{"formula": "AsRu2S", "sg": "Pmm2", "xc": "MACE-MPA-0 (machine-learned potential)", "remark": "doubtful: it relaxed to a cell whose proportions differ from the given one's by over 8%", "average volume per atom [A^3/atom]": 15.2}
{"formula": "B4FeMo4Ni", "sg": "C2/m", "xc": "revPBE", "average volume per atom [A^3/atom]": 10.5}
{"formula": "HgSe2Sn", "sg": "Cm", "case": "biaxially strained by +1% in the (001) plane", "xc": "PET-OMat-S+D3(BJ) (machine-learned potential)", "average volume per atom [A^3/atom]": 26.4}
{"formula": "IrNiSi4", "sg": "R-3m", "xc": "MACE-MPA-0 (machine-learned potential)", "average volume per atom [A^3/atom]": 14.6}